Simulation summary

- Tl2PrNdS4 (P2/m): r2SCAN+rVV10 electron density of states mass 1.8 m_e, effective density of conduction states at 300 K 6.1e+19 per cm³, distance to the next conduction band 0.02 eV, hole mass 0.36 m_e, hole density of states mass 0.37 m_e, effective density of valence states at 300 K 5.6e+18 per cm³
- Rb3Ca2USe6 (C2/m): r2SCAN+rVV10 electron density of states mass 7.1 m_e, effective density of conduction states at 300 K 4.7e+20 per cm³, distance to the next conduction band of its spin 0.00 eV, hole density of states mass 22 m_e, effective density of valence states at 300 K 2.5e+21 per cm³, distance to the next valence band of its spin 0.28 eV
- PuCa2O6 (Pnnm, orthorhombic): r²SCAN electron density of states mass 29 m_e, effective density of conduction states at 300 K 4e+21 per cm³, distance to the next conduction band of its spin 0.00 eV, hole mass 2.7 m_e, hole density of states mass 2.5 m_e, effective density of valence states at 300 K 9.9e+19 per cm³
- C14H18Cl2HgN2 (P-4b2): r2SCAN+rVV10 electron density of states mass 1.6 m_e, effective density of conduction states at 300 K 5.1e+19 per cm³, distance to the next conduction band 0.06 eV, hole mass 4.5 m_e, hole density of states mass 3.6 m_e, effective density of valence states at 300 K 1.7e+20 per cm³
- Bi3Mg4K (P4/mmm, tetragonal): r2SCAN+rVV10 electron density of states mass 0.43 m_e, effective density of conduction states at 300 K 7e+18 per cm³, distance to the next conduction band 0.95 eV, hole mass 0.37 m_e, hole density of states mass 1.2 m_e, effective density of valence states at 300 K 3.3e+19 per cm³
- PdCaF6 (R-3m, rhombohedral): r²SCAN electron density of states mass 8.8 m_e, effective density of conduction states at 300 K 6.5e+20 per cm³, distance to the next conduction band 0.00 eV, hole mass 5.0 m_e, hole density of states mass 12 m_e, effective density of valence states at 300 K 1.1e+21 per cm³
- CeCaTl2S4 (P2/m, monoclinic): r2SCAN+rVV10 electron density of states mass 19 m_e, effective density of conduction states at 300 K 2.1e+21 per cm³, distance to the next conduction band 0.00 eV, hole mass 0.67 m_e, hole density of states mass 0.77 m_e, effective density of valence states at 300 K 1.7e+19 per cm³
- K2PtC4N4I2 (P21/c, monoclinic): r²SCAN electron density of states mass 2.2 m_e, effective density of conduction states at 300 K 8.1e+19 per cm³, distance to the next conduction band 0.06 eV, hole mass 1.9 m_e, hole density of states mass 4.1 m_e, effective density of valence states at 300 K 2e+20 per cm³
- Sn4InAs5 (R3m, rhombohedral): r2SCAN+rVV10 electron density of states mass 0.12 m_e, effective density of conduction states at 300 K 1e+18 per cm³, distance to the next conduction band 0.33 eV, hole mass 0.39 m_e, hole density of states mass 1.7 m_e, effective density of valence states at 300 K 5.7e+19 per cm³
- AgPS4 (P-1, triclinic): r2SCAN+rVV10 electron density of states mass 1.3 m_e, effective density of conduction states at 300 K 3.6e+19 per cm³, distance to the next conduction band 0.31 eV, hole mass 1.7 m_e, hole density of states mass 1.7 m_e, effective density of valence states at 300 K 5.5e+19 per cm³
- ZrAg2S3 (Cc, monoclinic): r²SCAN electron density of states mass 3.0 m_e, effective density of conduction states at 300 K 1.3e+20 per cm³, distance to the next conduction band 0.00 eV, hole mass 1.0 m_e, hole density of states mass 1.3 m_e, effective density of valence states at 300 K 3.9e+19 per cm³
- VMoSe4 (P-6m2): r2SCAN+rVV10 electron density of states mass 4.5 m_e, effective density of conduction states at 300 K 2.4e+20 per cm³, distance to the next conduction band of its spin 1.00 eV, distance to the conduction bottom of the other spin 0.04 eV, hole mass 1.3 m_e, hole density of states mass 1.2 m_e
- Sn2In2S5 (C2/m, monoclinic): r2SCAN+rVV10 electron density of states mass 0.64 m_e, effective density of conduction states at 300 K 1.3e+19 per cm³, distance to the next conduction band 0.34 eV, hole mass 0.88 m_e, hole density of states mass 1.3 m_e, effective density of valence states at 300 K 3.5e+19 per cm³
- ULi6Se6 (R-3m, rhombohedral): r2SCAN+rVV10 electron density of states mass 31 m_e, effective density of conduction states at 300 K 4.3e+21 per cm³, distance to the next conduction band 0.26 eV, hole mass 0.75 m_e, hole density of states mass 0.74 m_e, effective density of valence states at 300 K 1.6e+19 per cm³
- ScLiNaCl5 (C2/c, monoclinic): r2SCAN+rVV10 electron density of states mass 6.0 m_e, effective density of conduction states at 300 K 3.6e+20 per cm³, distance to the next conduction band 0.07 eV, hole mass 3.1 m_e, hole density of states mass 3.7 m_e, effective density of valence states at 300 K 1.8e+20 per cm³
- Fe3YBa4O12 (P-1, triclinic): r2SCAN+U electron density of states mass 5.0 m_e, effective density of conduction states at 300 K 2.8e+20 per cm³, distance to the next conduction band of its spin 0.24 eV, hole mass 1.7 m_e, hole density of states mass 2.0 m_e, effective density of valence states at 300 K 6.9e+19 per cm³
- LuMg2MnH8 (P-3m1): r²SCAN electron density of states mass 1.1 m_e, effective density of conduction states at 300 K 2.9e+19 per cm³, distance to the next conduction band 0.00 eV, hole mass 2.9 m_e, hole density of states mass 13 m_e, effective density of valence states at 300 K 1.2e+21 per cm³
- ZnS (P3m1): r²SCAN electron density of states mass 0.20 m_e, effective density of conduction states at 300 K 2.3e+18 per cm³, distance to the next conduction band 0.02 eV, hole mass 1.3 m_e, hole density of states mass 1.8 m_e, effective density of valence states at 300 K 6.2e+19 per cm³; vs lab value: ZnS (phase not stated): hole mass 0.58 m_e (300 K, zincblende and wurtzite not distinguished)
- TiK2O3 (Cmcm, orthorhombic): r²SCAN electron density of states mass 2.5 m_e, effective density of conduction states at 300 K 9.7e+19 per cm³, distance to the next conduction band 0.67 eV, hole mass 2.3 m_e, hole density of states mass 4.6 m_e, effective density of valence states at 300 K 2.5e+20 per cm³
- MnPbSrCl6 (P-31c, trigonal): r2SCAN+U+rVV10 electron density of states mass 1.6 m_e, effective density of conduction states at 300 K 5e+19 per cm³, distance to the next conduction band of its spin 0.13 eV, hole mass 3.2 m_e, hole density of states mass 4.2 m_e, effective density of valence states at 300 K 2.1e+20 per cm³
- Na2S4O6·2H2O (C2, monoclinic): r²SCAN electron density of states mass 7.5 m_e, effective density of conduction states at 300 K 5.2e+20 per cm³, distance to the next conduction band 0.50 eV, hole mass 2.5 m_e, hole density of states mass 7.6 m_e, effective density of valence states at 300 K 5.2e+20 per cm³
- C24H22Cl6N6O4Zn (C2, monoclinic): r2SCAN+rVV10 electron density of states mass 15 m_e, effective density of conduction states at 300 K 1.5e+21 per cm³, distance to the next conduction band 0.00 eV, hole mass 29 m_e, hole density of states mass 16 m_e, effective density of valence states at 300 K 1.5e+21 per cm³
- Cu2AgTlBr4 (I222, orthorhombic): r2SCAN+rVV10 electron density of states mass 0.74 m_e, effective density of conduction states at 300 K 1.6e+19 per cm³, distance to the next conduction band 1.04 eV, hole mass 1.3 m_e, hole density of states mass 1.4 m_e, effective density of valence states at 300 K 4.4e+19 per cm³
- LiCo(CO3)(PO4) (P21): r2SCAN+U electron density of states mass 4.0 m_e, effective density of conduction states at 300 K 2e+20 per cm³, distance to the next conduction band of its spin 0.07 eV, hole mass 5.4 m_e, hole density of states mass 8.5 m_e, effective density of valence states at 300 K 6.2e+20 per cm³